Simulation summary

crystal; case; theory; mean Bader charge of Zr [e]; mean Bader charge of O [e]
noncentrosymmetric orthorhombic Pca2₁ polymorph of ZrO2; clamped to the polar phase's (001) plane at -3% biaxial strain, in its own lowest orientation; r2SCAN+rVV10; 2.69; -1.34